Calculated properties

compound  system  theory  remark  QCC C_Q for In-115 [MHz]
amorphous InGaZnO4  In atom (bonded to 5 O; 3.91 Å from the defect) at interstitial H (charge -1; as H on metal; nearest metals Zn at 1.6 Å, In at 2.0 Å, Zn at 2.5 Å, Zn at 2.5 Å and Ga at 3.0 Å)  LAK on r2SCAN geometries  such values missed their lab check, which had only other elements; a learned potential made the glass; usually not the lowest form at this charge  235